Calculated properties

According to r²SCAN+rVV10, the reaction GeH3CH3(g) → GeH2CH3* + H* (dissociative adsorption) at facing atoms of two dimer rows (bare Si and bare Si) on adsorbate-free Si(001)-(2×1) (2.36 nm² surface cell) (remark: a state with two lone dangling bonds may have a lower, spin-polarized form) has a ΔZPE of reaction (separated reactants → product) of 0.04 eV.
According to r²SCAN+rVV10, the etch step (*Ge)GeI3 → *GeI + GeI2(g) (GeI2 leaving; once the site has reacted with 2 HI) on H/Ge(100)-(2×1) with H-Ge-Ge-H dimers (1.28 nm² surface cell) (remark: may include the relief of strain in an etched pit) has a zero-point energy correction to ΔE_rxn, products separated of -0.03 eV.
At the r²SCAN+rVV10 level, the reaction ZnEt2 → ZnEt* + Et* (dissociative adsorption) on monolayer MoS2, with one top S in 16 missing (1.40 nm² surface cell) (remark: a structure isn't fully relaxed) shows a ΔZPE of reaction (separated reactants → product) of -0.01 eV.
At the r²SCAN+rVV10 level, the reaction Mo(CO)6 → Mo(CO)5* + CO* (dissociative adsorption) on clean Co(0001) (0.84 nm² surface cell) (remark: the product has a lower form) shows a ΔZPE of reaction (separated reactants → product) of -0.08 eV.